{"compound": "WSe₂:Ta (N_Ta = 10^20.51 cm⁻³, T_growth = 1100 °C, anion share = 0.7)", "method": "r2SCAN", "remark": "an upper limit", "log10 of the compensating charge per cm³": 12}